Relaxed structures from a DFT study of these cases:
- a Ga dangling bond (backed by three N) with added SH near the interface of Al2O3 on Al0.25Ga0.75N(0001)
- a Ga dangling bond (backed by three N) near the interface of Al2O3 on Al0.25Ga0.75N(0001)

They can include metastable forms and reference structures, such as a clean host or a free molecule. Learned potentials proposed many of the starting structures, and made any amorphous part.

A periodic cell (Al71Ga56H4N75O79S, charge +1, net moment 1 μB), relaxed in r2SCAN:
286
Lattice="11.4785 0 0 -0.4415 11.47 0 -0.3357 -0.4538 23.5157" pbc="T T T"
N 3.487 0.887 0.019
N 5.573 3.178 0.039
N 2.525 4 0.127
N 10.943 4.796 0.123
N 7.837 5.495 0.069
N 0.796 10.091 0.065
N 0.35 1.683 0.2
N 8.716 2.4 0.155
N 4.707 6.29 0.207
N 6.915 8.593 0.191
N 6.53 0.164 0.321
N 1.729 7.08 0.279
N 10.034 7.845 0.332
N 3.943 9.327 0.26
N 9.109 10.923 0.336
Al 5.17 1.458 0.729
Ga 2.175 2.179 0.724
Ga 7.343 3.72 0.69
Ga 10.468 3.006 0.752
Ga 4.318 4.463 0.769
Ga 1.214 5.254 0.809
Ga 9.563 6.001 0.813
Ga 6.534 6.763 0.783
Al 3.48 7.571 0.847
Ga 2.56 10.623 0.76
Ga 10.951 11.339 0.809
Al 8.277 0.72 0.884
Ga 0.35 8.351 0.852
Ga 8.66 9.093 0.904
Al 5.659 9.836 0.864
N 5.163 1.39 2.676
N 2.143 2.166 2.701
N 10.505 2.966 2.708
N 7.389 3.722 2.692
N 4.307 4.486 2.73
N 6.514 6.793 2.739
N 3.388 7.554 2.734
N 2.543 10.665 2.721
N 8.231 0.68 2.765
N 1.23 5.299 2.761
N 9.602 6.009 2.768
N 0.386 8.301 2.794
N 8.716 9.087 2.821
N 5.652 9.889 2.752
N 10.94 11.368 2.754
Al 6.493 0.181 3.34
Al 3.433 0.928 3.332
Ga 5.63 3.19 3.319
Ga 2.539 3.971 3.341
Ga 3.858 9.359 3.342
Ga 0.357 1.696 3.35
Ga 8.726 2.472 3.354
Ga 10.941 4.742 3.379
Ga 7.822 5.497 3.358
Ga 4.743 6.279 3.35
Al 1.673 7.039 3.373
Ga 10.061 7.801 3.378
Ga 6.942 8.573 3.401
Ga 0.8 10.11 3.39
Ga 9.154 10.888 3.39
N 6.512 0.172 5.247
N 3.394 0.889 5.252
N 0.304 1.717 5.313
N 8.775 2.469 5.322
N 5.638 3.209 5.283
N 2.536 3.969 5.298
N 10.919 4.696 5.343
N 7.802 5.535 5.317
N 4.787 6.306 5.311
N 1.656 7.026 5.273
N 10.027 7.827 5.332
N 3.828 9.377 5.296
N 0.818 10.117 5.339
N 6.98 8.551 5.356
N 9.163 10.831 5.351
Ga 11.387 -0.088 5.944
Ga 8.278 0.673 5.917
Ga 5.162 1.426 5.888
Ga 2.09 2.185 5.938
Al 10.498 2.951 5.945
Ga 7.407 3.727 5.916
Ga 4.31 4.501 5.886
Ga 1.214 5.246 5.945
Ga 9.598 6.015 5.914
Al 6.521 6.796 5.907
Ga 3.42 7.57 5.907
Ga 0.339 8.317 5.927
Al 8.726 9.072 5.917
Ga 5.622 9.853 5.897
Al 2.542 10.624 5.915
N 5.144 1.443 7.845
N 4.263 4.487 7.833
N 6.526 6.796 7.801
N 8.745 9.076 7.818
N 2.559 10.597 7.819
N -0.055 -0.059 7.908
N 8.279 0.693 7.899
N 2.05 2.22 7.924
N 10.491 2.894 7.867
N 7.434 3.689 7.883
N 1.244 5.213 7.928
N 9.609 5.996 7.862
N 3.424 7.608 7.864
N 0.341 8.304 7.88
N 5.571 9.856 7.851
Ga 6.471 0.173 8.448
Al 8.746 2.445 8.449
Ga 5.619 3.23 8.432
Ga 4.749 6.289 8.412
Ga 6.951 8.606 8.43
Ga 3.381 0.91 8.499
Al 0.328 1.678 8.536
Al 2.567 3.96 8.476
Ga 10.903 4.713 8.502
Ga 7.833 5.518 8.469
Ga 1.671 7.041 8.497
Ga 10.055 7.774 8.493
Al 3.841 9.362 8.455
Ga 0.803 10.081 8.524
Ga 9.209 10.854 8.451
N 4.759 6.27 10.337
N 6.429 0.192 10.425
N 8.774 2.441 10.375
N 5.597 3.263 10.379
N 2.65 3.968 10.392
N 7.804 5.526 10.429
N 10.058 7.737 10.443
N 6.924 8.696 10.372
N 3.833 9.398 10.352
N 9.233 10.851 10.411
N 3.356 0.875 10.479
N 0.299 1.669 10.497
N 10.866 4.685 10.481
N 1.683 7.017 10.474
N 0.838 10.03 10.495
Ga 8.28 0.637 10.833
Ga 7.39 3.712 10.921
Ga 1.23 5.192 10.885
Ga 5.099 1.513 11.005
Al 4.376 4.557 10.99
Ga 6.489 6.861 10.964
Ga 3.479 7.585 10.969
Ga 8.747 9.07 10.975
Al 5.557 9.889 10.976
Ga 2.081 2.22 11.065
Al 10.473 2.925 11.05
Ga 0.333 8.242 11.137
Al 2.539 10.58 11.105
Ga -0.051 -0.196 11.177
Ga 9.534 6 11.184
O 1.181 4.994 12.719
O 6.573 7.376 12.725
O 5.221 9.933 12.72
O 7.353 3.327 12.755
O 4.752 4.752 12.758
O 3.855 7.478 12.776
O 9.078 8.929 12.805
O 4.768 1.987 12.858
O 10.423 2.993 12.876
O 2.532 10.762 12.897
S 7.964 -0.152 12.996
O 1.888 2.42 12.995
O 8.982 6.1 13.022
O 0.235 7.869 13.039
O -0.29 10.736 12.997
H 6.882 0.635 13.095
Al 5.698 3.379 13.644
Al 8.133 7.646 13.56
Al 0.544 3.577 13.675
Al 5.281 8.316 13.707
Al 8.803 2.947 13.759
Al 3.995 6.036 13.8
Al 0.854 6.379 13.783
Al 4.074 10.786 13.9
Al 3.335 2.146 13.987
Al 10.569 9.158 13.961
Al 1.123 11.123 14.168
O 8.758 1.346 14.613
O -0.354 5.365 14.596
O 2.418 6.161 14.658
O 4.169 3.507 14.849
Al 9.351 5.742 14.82
O 6.954 8.592 14.756
O 5.575 0.406 14.87
O 5.098 6.794 14.916
O 4.22 9.326 14.888
O 3.163 0.62 14.953
O 9.606 7.626 14.986
O 0.494 0.796 15.091
O 6.722 2.921 15.105
O 9.045 3.991 15.089
O 0.73 9.624 15.112
O 9.475 10.209 15.114
Al 10.233 0.445 15.281
O 0.874 3.364 15.406
Al 7.05 1.129 15.516
O 7.521 5.878 15.527
Al 7.994 9.577 15.852
Al 6.503 7.259 16.015
Al 7.503 4.174 16.209
Al -0.109 4.763 16.337
Al 4.533 0.758 16.401
Al 2.362 6.361 16.427
O 7.309 11.075 16.43
Al 0.575 1.955 16.576
Al 4.348 3.866 16.597
Al 4.025 9.04 16.584
O 2.515 8.109 16.736
O 10.314 1.322 16.772
O 9.748 5.723 16.819
Al 0.983 9.11 16.777
O 0.74 6.172 16.87
Al 9.641 7.502 16.93
O 7.98 8.2 16.979
O 6.157 1.366 17.098
O 3.803 2.266 17.129
O 5.931 4.429 17.233
O 5.31 7.956 17.23
O 3.266 5.117 17.287
O 10.796 8.807 17.306
O 3.966 10.671 17.322
O -0.192 3.433 17.556
O 8.499 3.725 17.676
Al 7.18 0.312 17.984
O 1.52 1.329 17.999
Al 9.626 2.413 17.97
O 1.567 9.813 18.358
Al 9.077 5.273 18.572
O 8.506 1.141 18.673
Al 3.268 2.241 18.826
O 9.717 7.138 18.87
Al 5.067 7.587 18.955
Al 10.275 9.228 18.99
Al 1.527 -0.079 19.107
Al 5.886 4.553 19.066
O 5.91 10.713 19.109
O 2.106 3.602 19.21
O 8.677 10.042 19.205
Al 4.093 10.577 19.243
O -0.63 10.939 19.186
Al 0.284 3.391 19.35
Al 2.922 5.23 19.254
O 4.643 5.924 19.302
O 3.743 8.739 19.264
O 1.683 6.571 19.358
O 3.402 0.531 19.477
O 10.579 2.078 19.488
O 4.785 3.192 19.524
O 10.642 4.863 19.491
Al 1.946 8.375 19.528
Al 9.859 0.412 19.584
O 7.524 5.137 19.577
Al -0.184 6.589 19.703
Al 7.114 9.601 19.733
O 6.5 8.01 19.808
O 0.119 8.44 19.954
O 1.582 -0.343 21.023
O 6.706 1.991 21.215
O 0.543 3.548 21.224
O 3.037 5.045 21.178
O 3.983 10.532 21.201
O 9.294 0.534 21.302
O 2.046 8.59 21.348
O 3.396 2.209 21.428
Al 5.22 2.85 21.423
O 5.785 4.677 21.415
O 8.928 3.769 21.472
Al 7.583 5.049 21.518
O 10.812 6.295 21.464
O 7.232 9.675 21.502
Al 3.177 0.38 21.559
O 8.012 6.843 21.61
O 4.818 7.558 21.596
O 10.013 9.201 21.617
Al 0.471 9.52 21.634
Al 10.584 4.472 21.728
Al 8.323 2.041 21.775
Al 2.233 3.562 21.764
Al 6.619 7.992 21.763
Al 4.462 5.813 21.857
Al 3.666 8.921 21.912
Al 9.62 7.464 22.021
Al 8.742 10.399 22.035
H 0.006 1.206 22.694
H 6.224 -0.309 22.81
H 1.358 6.645 22.774

A periodic cell (Al71Ga56H4N75O79S, charge +1, net moment 1 μB), relaxed in r2SCAN:
286
Lattice="11.4785 0 0 -0.4415 11.47 0 -0.3357 -0.4538 23.5157" pbc="T T T"
N 3.491 0.893 0.021
N 5.576 3.184 0.041
N 2.527 4.006 0.127
N 10.945 4.8 0.127
N 7.841 5.502 0.071
N 0.797 10.095 0.068
N 0.352 1.688 0.201
N 8.719 2.404 0.154
N 4.709 6.297 0.21
N 6.919 8.6 0.188
N 6.533 0.169 0.322
N 1.73 7.084 0.282
N 10.037 7.85 0.33
N 3.946 9.333 0.262
N 9.112 10.927 0.335
Al 5.173 1.465 0.731
Ga 2.177 2.184 0.724
Ga 7.346 3.726 0.689
Ga 10.47 3.009 0.754
Ga 4.32 4.468 0.77
Ga 1.217 5.258 0.811
Ga 9.565 6.006 0.816
Ga 6.537 6.77 0.783
Al 3.481 7.577 0.848
Ga 2.562 10.629 0.761
Ga 10.953 11.344 0.811
Al 8.279 0.725 0.883
Ga 0.35 8.355 0.854
Ga 8.663 9.098 0.903
Al 5.663 9.841 0.865
N 5.162 1.394 2.676
N 2.143 2.169 2.701
N 10.505 2.969 2.71
N 7.389 3.726 2.691
N 4.306 4.489 2.73
N 6.514 6.798 2.741
N 3.386 7.558 2.736
N 2.542 10.669 2.722
N 8.231 0.684 2.765
N 1.229 5.303 2.764
N 9.602 6.014 2.771
N 0.384 8.305 2.797
N 8.716 9.091 2.822
N 5.652 9.892 2.753
N 10.939 11.372 2.756
Al 6.492 0.184 3.339
Al 3.432 0.932 3.332
Ga 5.63 3.195 3.318
Ga 2.538 3.974 3.342
Ga 4.741 6.282 3.349
Ga 3.857 9.363 3.342
Ga 0.356 1.699 3.353
Ga 8.725 2.476 3.354
Ga 10.94 4.745 3.381
Ga 7.822 5.501 3.358
Al 1.672 7.043 3.375
Ga 10.06 7.806 3.382
Ga 6.943 8.578 3.404
Ga 0.799 10.114 3.393
Ga 9.154 10.891 3.392
N 6.508 0.175 5.243
N 3.39 0.892 5.252
N 0.301 1.719 5.316
N 8.773 2.471 5.32
N 5.636 3.212 5.281
N 2.532 3.97 5.3
N 10.916 4.699 5.347
N 7.801 5.536 5.317
N 4.782 6.308 5.31
N 1.651 7.029 5.276
N 10.023 7.832 5.339
N 3.823 9.38 5.296
N 0.814 10.12 5.343
N 6.978 8.554 5.36
N 9.16 10.832 5.353
Ga 11.382 -0.086 5.95
Ga 8.273 0.676 5.916
Ga 5.158 1.428 5.888
Ga 2.086 2.186 5.941
Al 10.494 2.951 5.948
Ga 7.404 3.727 5.916
Ga 4.308 4.501 5.885
Ga 1.212 5.248 5.947
Ga 9.595 6.018 5.916
Al 6.516 6.795 5.902
Ga 3.416 7.573 5.907
Ga 0.337 8.321 5.931
Al 8.722 9.077 5.925
Ga 5.615 9.858 5.895
Al 2.538 10.627 5.918
N 5.139 1.442 7.841
N 4.258 4.484 7.832
N 6.517 6.791 7.794
N 8.737 9.083 7.835
N 5.56 9.858 7.847
N 2.551 10.599 7.823
N -0.064 -0.058 7.915
N 8.27 0.696 7.89
N 2.044 2.218 7.927
N 10.485 2.893 7.87
N 7.431 3.689 7.882
N 1.239 5.215 7.93
N 9.607 6.002 7.868
N 3.416 7.609 7.865
N 0.336 8.308 7.889
Ga 5.615 3.226 8.433
Ga 4.74 6.286 8.407
Ga 6.93 8.601 8.41
Ga 6.469 0.176 8.454
Ga 3.38 0.913 8.506
Al 0.322 1.678 8.544
Al 8.739 2.439 8.459
Al 2.561 3.958 8.476
Ga 10.899 4.71 8.501
Ga 7.828 5.516 8.463
Ga 1.666 7.041 8.502
Ga 10.054 7.777 8.492
Al 3.831 9.363 8.457
Ga 0.797 10.088 8.532
Ga 9.194 10.877 8.463
N 4.748 6.265 10.331
N 6.416 0.182 10.414
N 8.766 2.435 10.374
N 5.595 3.257 10.376
N 2.642 3.967 10.39
N 7.802 5.529 10.421
N 6.9 8.678 10.357
N 3.821 9.393 10.355
N 9.212 10.863 10.431
N 3.354 0.876 10.483
N 0.291 1.664 10.506
N 10.861 4.685 10.481
N 1.669 7.018 10.483
N 10.048 7.75 10.468
N 0.832 10.037 10.507
Ga 8.246 0.651 10.934
Ga 7.389 3.71 10.913
Ga 1.225 5.188 10.887
Ga 8.713 9.071 10.866
Ga 5.105 1.504 11.025
Al 4.37 4.548 10.984
Ga 6.476 6.844 10.956
Ga 3.472 7.578 10.974
Al 5.549 9.888 10.969
Ga 2.077 2.218 11.069
Al 10.46 2.921 11.055
Ga 0.335 8.255 11.149
Al 2.537 10.587 11.113
Ga -0.064 -0.199 11.2
Ga 9.53 5.992 11.171
O 7.365 3.396 12.748
O 4.751 4.752 12.742
O 1.18 4.99 12.722
O 6.563 7.341 12.723
O 5.229 9.866 12.708
O 3.835 7.441 12.783
O 8.969 9.003 12.824
O 4.741 2.015 12.851
O 10.416 3.001 12.875
O 2.554 10.776 12.912
O 1.877 2.42 12.993
O 9.025 6.153 13.014
O -0.269 10.694 13.018
S 7.832 0.036 13.054
O 0.224 7.874 13.064
H 8.507 9.876 13.059
Al 5.705 3.381 13.616
Al 8.085 7.58 13.608
Al 0.536 3.563 13.675
Al 5.261 8.273 13.7
Al 8.788 2.932 13.767
Al 3.986 5.996 13.813
Al 0.865 6.371 13.785
Al 4.118 10.737 13.861
Al 3.329 2.165 13.995
Al 10.685 9.154 14.082
Al 1.144 11.17 14.191
O -0.339 5.372 14.607
O 8.826 1.4 14.714
O 2.412 6.159 14.676
O 4.165 3.545 14.843
Al 9.38 5.747 14.826
O 6.96 8.573 14.754
O 5.481 0.398 14.866
O 5.097 6.77 14.918
O 4.22 9.296 14.882
O 3.074 0.686 14.993
O 9.637 7.649 14.984
O 0.465 0.805 15.085
O 6.731 2.913 15.058
O 9.051 4.01 15.072
O 0.752 9.644 15.145
O 9.482 10.193 15.118
Al 10.223 0.44 15.325
Al 7.033 1.076 15.393
O 0.873 3.36 15.408
O 7.538 5.899 15.471
Al 7.997 9.557 15.862
Al 6.495 7.243 16.022
Al 7.514 4.163 16.172
Al -0.099 4.752 16.341
Al 4.507 0.768 16.388
Al 2.358 6.362 16.445
O 7.286 11.047 16.394
Al 0.585 1.942 16.585
Al 4.356 3.877 16.591
Al 4.026 9.045 16.583
O 9.747 5.726 16.811
O 2.514 8.112 16.751
Al 1 9.124 16.814
O 10.363 1.249 16.853
O 0.738 6.161 16.897
O 6.158 1.367 17.023
Al 9.654 7.501 16.955
O 7.984 8.176 16.979
O 3.809 2.285 17.135
O 5.947 4.452 17.207
O 5.31 7.957 17.228
O 3.275 5.124 17.296
O 10.805 8.818 17.317
O 3.948 10.675 17.317
O -0.197 3.42 17.553
O 8.504 3.722 17.655
Al 7.166 0.327 17.931
O 1.534 1.338 18.02
Al 9.621 2.4 17.963
O 1.575 9.824 18.384
Al 9.082 5.26 18.565
O 8.488 1.136 18.659
Al 3.265 2.249 18.824
O 9.727 7.139 18.868
Al 5.895 4.56 19.047
Al 5.073 7.595 18.958
Al 10.282 9.235 19.008
Al 1.531 -0.069 19.131
O 5.909 10.731 19.082
O 2.104 3.609 19.216
O 8.68 10.043 19.195
Al 4.095 10.586 19.237
O -0.624 10.943 19.215
Al 2.933 5.231 19.258
O 4.656 5.93 19.3
O 3.749 8.745 19.266
Al 0.279 3.387 19.35
O 1.696 6.575 19.366
O 3.412 0.54 19.487
O 10.558 2.087 19.498
O 4.79 3.208 19.517
O 10.648 4.864 19.481
Al 1.956 8.376 19.544
Al 9.849 0.414 19.571
O 7.531 5.135 19.569
Al -0.174 6.586 19.701
Al 7.11 9.628 19.727
O 6.505 8.031 19.804
O 0.127 8.437 19.961
O 1.593 -0.335 21.036
O 6.709 2.002 21.215
O 0.544 3.55 21.226
O 3.046 5.049 21.18
O 3.994 10.537 21.202
O 9.289 0.537 21.295
O 3.404 2.219 21.429
Al 5.224 2.863 21.419
O 5.791 4.686 21.421
O 2.053 8.597 21.358
O 8.93 3.777 21.473
Al 7.586 5.054 21.518
O 10.812 6.293 21.461
O 7.232 9.69 21.498
Al 3.191 0.389 21.561
O 8.014 6.85 21.605
O 4.824 7.565 21.594
O 10.014 9.204 21.612
Al 0.476 9.527 21.64
Al 10.586 4.473 21.735
Al 8.326 2.046 21.771
Al 2.236 3.568 21.762
Al 6.625 8.003 21.756
Al 4.469 5.82 21.861
Al 3.675 8.929 21.916
Al 9.624 7.466 22.019
Al 8.744 10.406 22.033
H 0.008 1.21 22.695
H 6.226 -0.304 22.811
H 1.359 6.65 22.776

A periodic cell (Al71Ga56H4N75O79S), relaxed in r2SCAN:
286
Lattice="11.4785 0 0 -0.4415 11.47 0 -0.3357 -0.4538 23.5157" pbc="T T T"
N 3.496 0.89 0.021
N 5.579 3.182 0.043
N 8.722 2.402 0.148
N 2.53 4.005 0.126
N 10.947 4.8 0.119
N 7.842 5.499 0.068
N 0.801 10.092 0.062
N 0.356 1.687 0.195
N 4.711 6.294 0.206
N 6.921 8.598 0.185
N 6.536 0.167 0.317
N 1.734 7.082 0.277
N 10.039 7.848 0.326
N 3.949 9.329 0.26
N 9.114 10.925 0.328
Al 5.176 1.463 0.73
Ga 2.181 2.182 0.72
Ga 10.472 3.01 0.747
Ga 7.348 3.723 0.685
Ga 4.322 4.467 0.768
Ga 1.218 5.256 0.806
Ga 9.567 6.004 0.81
Ga 6.539 6.767 0.78
Al 3.484 7.574 0.845
Ga 0.353 8.354 0.849
Ga 2.565 10.626 0.756
Ga 10.956 11.343 0.803
Al 8.283 0.723 0.877
Ga 8.666 9.096 0.897
Al 5.665 9.84 0.86
N 5.164 1.395 2.674
N 2.145 2.17 2.696
N 10.507 2.971 2.703
N 7.392 3.727 2.687
N 4.307 4.491 2.728
N 6.515 6.798 2.735
N 3.388 7.558 2.732
N 5.653 9.893 2.747
N 2.544 10.669 2.717
N 10.942 11.373 2.748
N 8.233 0.684 2.757
N 1.23 5.303 2.759
N 9.604 6.014 2.764
N 0.387 8.305 2.79
N 8.718 9.091 2.815
Al 6.495 0.185 3.336
Al 3.433 0.933 3.329
Ga 0.358 1.7 3.349
Ga 5.631 3.196 3.316
Ga 2.539 3.976 3.341
Ga 3.859 9.363 3.34
Ga 8.727 2.477 3.351
Ga 10.941 4.746 3.378
Ga 7.824 5.502 3.357
Ga 4.744 6.284 3.35
Al 1.673 7.043 3.373
Ga 10.062 7.806 3.378
Ga 6.944 8.578 3.399
Ga 0.801 10.114 3.389
Ga 9.156 10.893 3.387
N 6.508 0.177 5.238
N 3.389 0.895 5.245
N 0.301 1.723 5.308
N 8.773 2.475 5.314
N 5.635 3.217 5.275
N 2.533 3.975 5.296
N 10.916 4.702 5.34
N 7.801 5.542 5.312
N 4.785 6.313 5.309
N 1.652 7.031 5.271
N 10.025 7.833 5.329
N 6.979 8.556 5.349
N 3.824 9.383 5.29
N 0.815 10.122 5.335
N 9.162 10.836 5.343
Ga 11.384 -0.082 5.947
Ga 8.274 0.678 5.917
Ga 5.157 1.433 5.884
Ga 2.086 2.191 5.941
Al 10.494 2.956 5.946
Ga 7.404 3.732 5.915
Ga 4.308 4.506 5.888
Ga 1.21 5.251 5.949
Ga 9.595 6.022 5.92
Al 6.519 6.802 5.908
Ga 3.416 7.576 5.909
Ga 0.336 8.323 5.932
Al 8.723 9.079 5.918
Ga 5.619 9.858 5.896
Al 2.539 10.63 5.916
N 5.132 1.454 7.83
N 4.257 4.493 7.831
N 6.521 6.803 7.797
N 8.74 9.086 7.813
N 5.564 9.859 7.84
N 2.554 10.604 7.816
N -0.06 -0.051 7.904
N 8.269 0.699 7.884
N 2.043 2.227 7.922
N 10.484 2.9 7.862
N 7.429 3.696 7.874
N 1.236 5.218 7.928
N 9.605 6.005 7.864
N 3.415 7.614 7.861
N 0.334 8.311 7.881
Ga 6.457 0.181 8.445
Ga 5.615 3.234 8.436
Ga 4.744 6.297 8.412
Ga 6.948 8.617 8.436
Ga 3.376 0.918 8.503
Al 0.319 1.686 8.541
Al 8.737 2.446 8.454
Al 2.56 3.966 8.48
Ga 10.893 4.715 8.512
Ga 7.828 5.522 8.472
Ga 1.663 7.046 8.505
Ga 10.045 7.787 8.505
Al 3.836 9.368 8.459
Ga 0.797 10.089 8.53
Ga 9.198 10.867 8.46
N 4.752 6.277 10.333
N 3.826 9.4 10.35
N 6.39 0.199 10.389
N 8.761 2.445 10.361
N 5.595 3.27 10.376
N 2.642 3.975 10.394
N 7.797 5.534 10.425
N 10.043 7.757 10.45
N 6.92 8.704 10.37
N 9.227 10.874 10.401
N 3.344 0.883 10.477
N 0.289 1.681 10.497
N 10.853 4.687 10.489
N 1.671 7.019 10.478
N 0.834 10.037 10.497
Ga 8.229 0.644 10.877
Ga 7.394 3.714 10.931
Ga 1.218 5.192 10.896
Ga 5.096 1.514 11.011
Al 4.374 4.561 10.989
Ga 6.484 6.87 10.956
Ga 3.472 7.591 10.974
Ga 8.728 9.114 11.009
Al 5.561 9.905 10.99
Ga 2.072 2.224 11.07
Al 10.446 2.921 11.068
Ga 0.321 8.249 11.146
Al 2.536 10.588 11.113
Ga -0.061 -0.188 11.175
Ga 9.523 6.015 11.186
O 4.752 4.753 12.75
O 1.164 4.979 12.728
O 6.562 7.376 12.717
O 5.167 9.894 12.709
O 4.743 2.008 12.845
O 7.367 3.36 12.759
O 3.832 7.45 12.78
O 9.119 8.896 12.817
O 10.404 2.971 12.893
O 2.524 10.787 12.905
S 7.955 -0.084 12.951
O 1.874 2.413 13
O 8.981 6.117 13.02
O 0.254 7.872 13.049
O -0.285 10.741 12.998
H 9.278 -0.14 13.137
Al 5.708 3.374 13.622
Al 8.122 7.651 13.551
Al 0.522 3.551 13.683
Al 5.261 8.306 13.697
Al 8.776 2.886 13.825
Al 3.989 6.013 13.81
Al 0.858 6.372 13.786
Al 4.085 10.766 13.878
Al 3.332 2.153 13.987
Al 10.579 9.162 13.976
Al 1.113 11.156 14.183
O -0.352 5.387 14.616
O 2.412 6.151 14.674
O 4.158 3.527 14.843
Al 9.348 5.758 14.808
O 6.955 8.575 14.752
O 5.54 0.401 14.851
O 8.835 1.459 14.915
O 5.093 6.785 14.915
O 4.205 9.313 14.889
O 3.122 0.654 14.975
O 9.616 7.63 15.009
O 0.469 0.807 15.118
O 6.722 2.922 15.068
O 9.049 4.029 15.078
O 0.737 9.643 15.124
O 9.487 10.206 15.144
Al 10.22 0.441 15.421
Al 7.082 1.08 15.423
O 0.858 3.358 15.419
O 7.521 5.879 15.535
Al 8 9.551 15.845
Al 6.499 7.251 16.01
Al 7.516 4.156 16.187
Al -0.124 4.752 16.342
Al 4.548 0.762 16.378
Al 2.356 6.349 16.441
O 7.282 11.018 16.427
Al 0.601 1.94 16.611
Al 4.36 3.863 16.588
Al 4.02 9.04 16.582
O 9.749 5.724 16.846
O 2.506 8.103 16.752
Al 0.989 9.126 16.785
O 0.748 6.13 16.919
Al 9.642 7.502 16.939
O 10.437 1.176 16.977
O 6.176 1.365 17.039
O 7.979 8.187 16.989
O 3.818 2.268 17.13
O 5.942 4.421 17.226
O 5.305 7.953 17.226
O 3.284 5.116 17.296
O 10.81 8.801 17.323
O 3.964 10.674 17.321
O -0.204 3.414 17.562
O 8.51 3.708 17.669
Al 7.176 0.315 17.944
Al 9.629 2.39 17.979
O 1.561 1.351 18.055
O 1.579 9.823 18.37
Al 9.083 5.258 18.566
O 8.487 1.135 18.68
Al 3.255 2.233 18.813
O 9.728 7.15 18.892
Al 5.076 7.588 18.95
Al 5.894 4.548 19.048
Al 10.284 9.218 19.006
Al 1.54 -0.081 19.137
O 5.917 10.723 19.098
O 2.107 3.609 19.219
O 8.691 10.042 19.202
Al 4.107 10.581 19.235
O -0.612 10.927 19.238
Al 2.935 5.228 19.251
O 4.658 5.925 19.307
O 3.755 8.742 19.268
Al 0.282 3.384 19.355
O 1.702 6.573 19.371
O 3.427 0.532 19.5
O 10.559 2.09 19.527
O 4.786 3.198 19.526
O 10.647 4.861 19.5
Al 1.96 8.375 19.531
Al 9.862 0.408 19.567
O 7.529 5.13 19.573
Al -0.169 6.586 19.699
Al 7.121 9.612 19.718
O 6.507 8.018 19.803
O 0.139 8.438 19.965
O 1.606 -0.342 21.041
O 6.71 1.998 21.219
O 0.551 3.548 21.231
O 3.047 5.046 21.181
O 4.007 10.531 21.21
O 9.294 0.531 21.295
O 3.406 2.214 21.438
Al 5.223 2.858 21.412
O 5.792 4.679 21.424
O 2.061 8.592 21.353
O 8.931 3.774 21.474
Al 7.587 5.049 21.514
O 10.825 6.296 21.466
O 7.238 9.678 21.493
Al 3.203 0.383 21.558
O 8.018 6.843 21.606
O 4.829 7.56 21.596
O 10.019 9.198 21.614
Al 0.482 9.519 21.63
Al 10.589 4.474 21.719
Al 8.332 2.04 21.763
Al 2.241 3.565 21.76
Al 6.628 7.997 21.752
Al 4.471 5.816 21.855
Al 3.68 8.924 21.912
Al 9.627 7.462 22.013
Al 8.748 10.399 22.025
H 0.012 1.21 22.689
H 6.225 -0.305 22.807
H 1.362 6.648 22.772
